DFT results

compound & experiment & functional & remark & VBO (film − the substrate) [eV] & CBO (film − the substrate) [eV] \\
\hline
Fm-3m KF(100) on Pm-3m K3AuO(110), fit 2 & - & r2SCAN+rVV10 with HSE06 band edges & - & -4.74 & 2.25 \\
LiBr(100) grown on Cu2ZnSnS4(001), fit 2 & - & r2SCAN+rVV10 with HSE06 band edges & - & -2.39 & 2.41 \\
Ba2ZnO3(001) grown on tetragonal BaTiO3(100) & - & r2SCAN+rVV10 with HSE06 band edges & - & -0.544 & 0.640 \\
Ag2SiO3(011) grown on ScNiBi(110) & - & r2SCAN+rVV10 with HSE06 band edges & - & -1.87 & -0.0552 \\
LaSeF(0001) grown on Sb2TeSe2(0001) & - & r2SCAN+rVV10 with HSE06 band edges & - & 0.405 & 2.35 \\
TbN(100) grown on TiO2(100) [P42/mnm] & - & r2SCAN+rVV10 with HSE06 band edges & 4f levels left out & 3.02 & 0.376 \\
LiZnP(110) grown on AlInP2(100) [zincblende (110)] & - & r2SCAN+rVV10 with HSE06 band edges & - & 0.550 & 0.215 \\
Fm-3m NaBr(110) on P21/c As2S3(010) & - & r2SCAN+rVV10 with HSE06 band edges & - & -0.447 & 2.19 \\
LiC(011) grown on monoclinic HfZrO4(001) [ferroelectric hafnia (100)] & - & r2SCAN+rVV10 with HSE06 band edges & - & 0.926 & -0.151 \\
CuInTe2(001) grown on SrTiO3(100) & - & r2SCAN+rVV10 with HSE06 band edges & - & 1.21 & -1.29 \\
Bi2Te3(0001) grown on Bi2Te2Se(0001) & - & r2SCAN+rVV10 with HSE06 band edges & - & 0.0711 & 0.0363 \\
I4/mmm OsAl2(001) on P63mc ZnO(10-10) & - & r2SCAN+rVV10 with HSE06 band edges & - & 2.01 & 0.520 \\
ZnAl2O4(110) grown on Ge(110) & - & r2SCAN+rVV10 with HSE06 band edges & - & -3.96 & 1.41 \\
TiS2(0001) grown on Sc2O2S(0001) & - & r2SCAN+rVV10 with HSE06 band edges & - & -0.213 & -2.84 \\
Pmc21 InGaN2(100) [wurtzite (11-20)] on Fm-3m K2Te(110) & - & r2SCAN+rVV10 with HSE06 band edges & - & -0.0368 & -1.22 \\
P2/c YTaO4(010) on Pnnm InS(100) & - & r2SCAN+rVV10 with HSE06 band edges & - & -3.04 & 0.703 \\
HgCdTe2(001) [zincblende (100)] grown on SrZnO2(101) & - & r2SCAN+rVV10 with HSE06 band edges & - & 1.27 & -2.15 \\
BaO(100) grown on ZnSe(100), fit 2 & - & r2SCAN+rVV10 with HSE06 band edges & - & -0.884 & 0.00107 \\
NaI(110) grown on Sc2S3(001) & - & r2SCAN+rVV10 with HSE06 band edges & - & -0.826 & 1.71 \\
Cu3NbS4(110) grown on hexagonal GaN(10-10), fit 2 & - & r2SCAN+rVV10 with HSE06 band edges & - & 0.511 & -0.110 \\
NaCl(100) grown on AlP(110), fit 2 & - & r2SCAN+rVV10 with HSE06 band edges & - & -2.73 & 1.69 \\
NaCl(110) grown on Sr3As4(110), fit 3 & - & r2SCAN+rVV10 with HSE06 band edges & - & -4.39 & 1.16 \\
hexagonal MoS2(0001) grown on ZnPtF6(01-12) & - & r2SCAN+rVV10 with HSE06 band edges & - & 3.50 & 0.681 \\
Fddd SrN6(001) on P63/mmc MgMoN2(10-12) & - & r2SCAN+rVV10 with HSE06 band edges & - & -2.99 & 0.650 \\
cubic LaAlO3(110) grown on Si(100), fit 3 & the interface of LaAlO3 with Si: conduction band offset = 2.4 eV (LaAlO3's edge is the higher); the interface of Si with LaAlO3: valence band offset = 3.2 eV (in size, film, XPS) & r2SCAN+rVV10 with HSE06 band edges & - & -3.60 & 0.153 \\
TcP3(100) grown on rhombohedral Al2O3(11-23), fit 2 & - & r2SCAN+rVV10 with HSE06 band edges & - & 2.37 & -4.88 \\
AlP(100) grown on ZnAl2Se4(100) & - & r2SCAN+rVV10 with HSE06 band edges & - & 0.0442 & -0.919 \\
I4/mmm BaO2(110) on R-3m RbSmO2(10-14) & - & r2SCAN+rVV10 with HSE06 band edges & 4f levels left out & 0.194 & -0.833 \\
Pca21 HfO2(110) on Ia-3 Lu2O3(110) & - & r2SCAN+rVV10 with HSE06 band edges & - & 0.0609 & 0.386 \\
Cu2HgSiTe4(001) grown on Li3TaO4(001) & - & r2SCAN+rVV10 with HSE06 band edges & - & 3.21 & -2.26 \\
CdZnTe2(100) [zincblende (110)] grown on GeSe(001) & - & r2SCAN+rVV10 with HSE06 band edges & - & -0.380 & -0.183 \\
F-43m ZnSe(110) on P-3m1 CaMg2Sb2(0001) & - & r2SCAN+rVV10 with HSE06 band edges & - & -1.25 & -0.0854 \\